Computed values

GaSbSeTe2, sheet / MACE-MPA-0 (machine-learned potential) (remark: without LO-TO splitting) / top zone-centre optical mode 181 cm-1
ZrHfO4 [I-4m2], +3% biaxial strain in the (001) plane / DFT-PBEsol (remark: without LO-TO splitting) / top zone-centre optical mode 561 cm-1